{"compound": "Fe1 Ni9 Ti2", "space_group": "P4/mmm, no. 123", "method": "r2SCAN meta-GGA", "colour CIELAB (L*)": 85, "colour CIELAB (a*)": 0.00, "colour CIELAB (b*)": 0.00, "colour CIELAB (C*)": 0.00}
{"compound": "Se2Br2", "space_group": "Aea2", "method": "r²SCAN+rVV10", "formation energy [eV/atom]": -0.10}